Relaxed structures from a DFT study of the aqueous cleavage of the Al-N bond of Al(NH2)2(NH3)-NHAl(NH2)2(NH3) (a cluster model of AlN) by HCl; 3 further explicit waters, its parts already together

They can include metastable forms and fragments. Learned potentials proposed many of the starting structures.

The reactants' complex (2 Al, 1 Cl, 22 H, 7 N and 3 O atoms, singlet), relaxed in B3LYP-D4 in a continuum of water:
35
pbc="F F F"
N -0.176 0.014 2.845
Al 1.374 0.077 1.46
N 1.493 -1.767 1.501
N 2.864 0.154 0.012
N 0.141 0.943 0.241
Al -1.354 -0.006 -0.789
N -2.405 1.828 -0.826
N -0.461 0.707 -2.552
N -0.23 -1.715 -0.949
Cl 2.311 -1.099 -3.071
O -2.707 -0.711 -1.861
O 2.379 1.188 2.453
O -2.098 -0.512 0.835
H -0.397 0.917 3.273
H -1.018 -0.282 2.316
H 2.299 -2.273 1.136
H 1.081 -2.329 2.244
H 3.721 -0.297 0.347
H 2.639 -0.291 -0.892
H 3.125 1.119 -0.205
H -0.249 1.708 -2.547
H -1.84 2.68 -0.777
H -3.059 1.873 -0.04
H -1.089 0.552 -3.344
H 0.424 0.229 -2.787
H 0.303 -1.893 -0.074
H 0.472 -1.707 -1.702
H -0.829 -2.527 -1.113
H -0.355 1.646 0.796
H -3.066 -1.541 -1.525
H -2.974 1.907 -1.673
H -0.031 -0.644 3.614
H 2.025 1.424 3.32
H -2.987 -0.879 0.759
H 0.677 1.505 -0.424

The products' complex (2 Al, 1 Cl, 22 H, 7 N and 3 O atoms, singlet), relaxed in B3LYP-D4 in a continuum of water:
35
pbc="F F F"
N -0.977 0.622 2.196
Al 1.104 0.625 2.088
N 1.081 -1.207 1.742
N 3.207 0.583 1.93
N 1.009 1.874 0.698
Al -1.144 -0.868 -1.777
N -0.647 1.092 -1.635
N -2.814 -0.245 -2.831
N 0.765 -1.268 -1.204
Cl -0.008 -0.694 -4.222
O -1.495 -2.613 -2.18
O 1.316 1.224 3.781
O -1.945 -0.821 -0.145
H -1.367 0.144 1.36
H -1.389 1.559 2.225
H 1.905 -1.78 1.921
H 0.267 -1.77 1.991
H 3.525 0.285 1.004
H 3.626 1.502 2.098
H 3.637 -0.057 2.603
H -2.571 -0.049 -3.806
H -1.457 1.702 -1.496
H -0.187 1.415 -2.49
H -3.516 -0.989 -2.848
H -3.28 0.589 -2.463
H 0.89 -1.247 -0.162
H 1.455 -0.625 -1.599
H 1.04 -2.2 -1.519
H 0.325 2.625 0.8
H -1.097 -2.87 -3.023
H 0.004 1.299 -0.838
H -1.341 0.126 3.013
H 0.503 1.395 4.274
H -2.294 -1.673 0.145
H 1.868 2.316 0.367

A reactant or product on its own (1 Al, 1 Cl, 7 H and 3 N atoms, singlet), relaxed in B3LYP-D4 in a continuum of water:
12
pbc="F F F"
N -1.543 -1.109 -0.208
Al -0.112 -0.049 -0.463
N 1.47 -0.912 -0.548
N 0.174 1.23 1.014
Cl -0.612 1.386 -2.074
H -1.547 -1.928 0.395
H -2.497 -0.875 -0.474
H 2.366 -0.437 -0.447
H 1.606 -1.741 -1.124
H -0.631 1.848 1.167
H 0.983 1.842 0.858
H 0.344 0.746 1.903
